At the DFT (r2SCAN) level, HgMg2TeSSe (Pm) (remark: doubtful: it includes the strain energy of another functional's geometry) shows an alloy formation enthalpy from the P3m1 parent compounds HgMg2S2Se and HgMg2Te2Se of 14.20 meV atom⁻¹.